Calculated properties

| compound | symmetry | system | theory | density of states within about 0.4 eV of the Fermi energy [states/eV per atom] |
|---|---|---|---|---|
| Ca₂Cu₃ZnGa₄ | P4̄m2 | aluminum substituting for gallium (site 3 of 3), substitution level 1/16 | BEEF-vdW | 0.421 |